compound  case  theory  remark  O 1s binding energy shift without final-state effects, relative to the O average in the defect-free film [eV]  initial-state O 1s core-level shift (CLS) from the same atom's binding energy in the pristine structure [eV]
a-InGaZnO4 (low density, 5.53 g/cc)  O atom (bonded to 1 In and 3 Zn; 3.88 Å from the defect) at an O vacancy holding one H (charge -1; as H on metal; the missing O was bonded to 1 Ga and 3 Zn; nearest metals Zn at 2.0 Å, Ga at 2.2 Å, Zn at 2.5 Å, Zn at 2.5 Å and Zn at 2.7 Å)  DFT (r2SCAN)  not checked against measurements; a learned potential made the glass; it may ionize in a larger cell; metals trap two of the electrons, and in HSE06 such forms are almost never as stable as charge +1; without the cell's charged background, about 0.2 eV higher per unit of positive charge; with the core hole its sign may differ  -0.17  -0.58